Simulation summary

| crystal | space group | system | method | remark | result |
|---|---|---|---|---|---|
| hexagonal TaN | No. 187 | migration of the silver interstitial | DFT (r2SCAN) | - | Bader charge on Ag at the saddle point -0.04 e; m_Ag at the TS 0.0 μB; V_rel (saddle point) 28.8 Å^3; shortest Ag–N separation in the transition-state geometry 1.98 angstrom; shortest Ag–Ta separation in the transition-state geometry 2.33 angstrom |
| Ni2Si | Pnma | antisite disorder, long-range order parameter 0.74, where 1 is ordered and 0 random, atoms at rest, averaged over directions | PBEsol + Kubo-Greenwood | not checked against measurements; a cell changed shape, which a film might not allow | residual resistivity ρ0 81.7 μΩ cm |
| clean (101)-oriented anatase-type TiO2 surface | - | Cl atom (bonded to Ti of the surface) of reacted MoOCl4 (split into Cl3MoO (on O and Ti) and Cl (on Ti)), θ = 0.86 nm⁻² | PBEsol ΔSCF on r²SCAN+rVV10 geometries | its lab check passed, but had no case like this; other products may be lower | binding energy Eb of the chlorine 2p3/2 level with respect to the vacuum level of the surface without adsorbates (calibrated to one measured line) 203.18 eV |
| gas-phase dissociation GeCl2(NHMe2)⁻ (in loosely held pieces) → GeCl(NHMe2)⁻ (as loosely held pieces) + Cl | - | - | ωB97M-V//ωB97X-D3(BJ) | not checked against measurements | dissociation energy D_0 4.33 eV |
| a-InGaZnO4 with a surface OH coverage of 6.9 per nm² | - | tricarbonyl(trimethylenemethane)ruthenium adsorbed on a full inhibitor layer of (dimethylamino)trimethylsilane (bound by SiMe3(NMe2) + H* → SiC3H9* + C2H7N; 3.4 per nm²), surface cell area 1.16 nm², p = 10 Pa | transition-state theory on optB88-vdW//r²SCAN+rVV10 | not checked against measurements; one patch of a glass that a learned potential made; the slab has a lower form; with estimated vibrations | common logarithm of the fraction of sites occupied by the intact molecule at equilibrium at 250 °C, disregarding reactions -9.1 |
| reaction of adsorbed MoF6 with adsorbed B to give adsorbed MoF5 and adsorbed BF on Mo(110) pre-covered with 23.2 B atoms per nm² | - | lateral cell area: 1.12 nm² | RPBE//rev-vdW-DF2 | this method puts whole depositions too far uphill; a ligand has nearly left the adsorbed molecule | reaction energy at infinite separation of the adsorbed species -1.48 eV |
| a-SiO2 with a surface OH coverage of 4.1 per nm² | - | reaction O-H* + Ru(cymene)(chd) → O-Ru(chd)(cymene·H)* (Ru(cymene)(chd) = (1,3-cyclohexadiene)(p-cymene)ruthenium) at a full inhibitor layer of (dimethylamino)trimethylsilane (bound by SiMe3(NMe2) + H* → SiC3H9* + C2H7N; 2.8 per nm²), surface cell area 1.45 nm², p = 10 Pa | transition-state theory on HSE06-D3(BJ)//r²SCAN+rVV10 | not checked against measurements; from a constrained structure, not a true saddle; includes a rearrangement of the surface; one patch of a glass that a learned potential made; the final products' energy is unknown; the slab has a lower form; with estimated vibrations | lg(r_net / s⁻¹) per site, competing pathways excluded, T = 150 °C -52.4; lg(r_net / s⁻¹) per site, competing pathways excluded, T = 250 °C -42.9; lg(r_net / s⁻¹) per site, competing pathways excluded, T = 350 °C -36.5 |
| bare C54-TiSi2(001) | - | surface Ti atom (bonded to 7 Si, and to C of the adsorbate; 0.1 Å above the adsorbate-free surface's top heavy atom) beside intact adsorbed AlMe3, coverage 0.64 per nm² | PBEsol ΔSCF on r²SCAN+rVV10 geometries | its lab check passed, but had no case like this; the thin slab distorts; the surface is metastable, as it has a lower form; its calibration, in a metal, may not carry over; a bond of the surface opens | BE(Ti 2p3/2) relative to the Fermi edge with single-line experimental calibration 454.03 eV |